First-principles data

| formula | symmetry | case | theory | remark | result |
|---|---|---|---|---|---|
| CuOF | C2/m, no. 12 | - | DFT-r2SCAN | doubtful | density of states within about 0.2 eV of the Fermi energy 0.247 states/eV per atom; degree of spin polarisation around E<sub>F</sub> -99.40 % |
| CuCoSe<sub>2</sub> | P-4m2, no. 115 | on the lattice of MnCoSe2 | DFT-HSE06 | - | density of states within about 0.2 eV of the Fermi energy 0.419 states/eV per atom; degree of spin polarisation around E<sub>F</sub> 15.23 %; maximum atom-resolved spin moment 2.430 μB |
| Hf<sub>2</sub>Ga<sub>2</sub>C | R-3m, no. 166 | - | DFT-PBEsol | - | density of states within about 0.2 eV of the Fermi energy 0.441 states/eV per atom |
| Ba<sub>3</sub>Au<sub>4</sub>In<sub>2</sub> | C2/m, no. 12 | -1.6% uniaxial strain along [010] | DFT-PBEsol | - | density of states within about 0.2 eV of the Fermi energy 0.655 states/eV per atom; strain energy per atom 0.630 meV/atom; σ<sub>uniaxial</sub> (tensile > 0) -0.441 GPa |
| NbNi<sub>8</sub> | I4/mmm, no. 139 | - | DFT-r2SCAN | - | density of states within about 0.2 eV of the Fermi energy 1.002 states/eV per atom; degree of spin polarisation around E<sub>F</sub> -58.75 %; maximum atom-resolved spin moment 0.386 μB |
| Ta<sub>2</sub>Se | P4/nmm, no. 129 | -3% biaxial strain in the (001) plane | BEEF-vdW | - | density of states within about 0.2 eV of the Fermi energy 0.766 states/eV per atom; strain energy per atom 33.20 meV/atom; half-trace of the in-plane stress tensor (compression negative) -8.773 GPa |
| Au<sub>5</sub>Sn | R32, no. 155 | -1.5% biaxial strain in the (11-20) plane | TPSS | - | density of states within about 0.2 eV of the Fermi energy 0.285 states/eV per atom |
| RuNiPtGa | F-43m, no. 216 | - | DFT (LDA) | - | density of states within about 0.2 eV of the Fermi energy 1.459 states/eV per atom; avg. Fermi velocity v<sub>F</sub> 1.641 10⁵ m/s |
| Nb3Au2 | I4/mmm | - | SCAN | - | density of states within about 0.2 eV of the Fermi energy 0.654 states/eV per atom |
| HfTi3CrC5 | R3m | - | revTPSS | - | density of states within about 0.2 eV of the Fermi energy 0.335 states/eV per atom |
| HfTiGe | P4/nmm, no. 129 | on the lattice of HfTiSi | LAK | - | density of states within about 0.2 eV of the Fermi energy 0.733 states/eV per atom |
| Ti<sub>2</sub>PdCuGa<sub>4</sub> | Amm2, no. 38 | - | MGGAC | - | density of states within about 0.2 eV of the Fermi energy 0.511 states/eV per atom |
| Hf2FeZn | P4/mmm | - | DFT-PBEsol | - | density of states within about 0.2 eV of the Fermi energy 0.617 states/eV per atom; avg. Fermi velocity v<sub>F</sub> 3.185 10⁵ m/s; degree of spin polarisation around E<sub>F</sub> 23.25 %; modulus of rigidity (Hill average) 55.13 GPa; Hill-averaged Young's modulus 146.7 GPa; elastic stiffness coefficient c<sub>11</sub> 221.0 GPa |
| Pt<sub>4</sub>CuAl<sub>3</sub> | P2/m, no. 10 | - | optB86b-vdW | - | density of states within about 0.2 eV of the Fermi energy 0.320 states/eV per atom |
| NiAl<sub>4</sub> | I4/m, no. 87 | -2.4% biaxial strain in the (001) plane | DFT-r2SCAN | - | density of states within about 0.2 eV of the Fermi energy 0.405 states/eV per atom; strain energy per atom 11.57 meV/atom; half-trace of the in-plane stress tensor (compression negative) -5.668 GPa |
| LaMn<sub>2</sub>Sn<sub>2</sub> | I4/mmm, no. 139 | - | SCAN+rVV10 | - | density of states within about 0.2 eV of the Fermi energy 0.590 states/eV per atom; maximum atom-resolved spin moment 3.801 μB |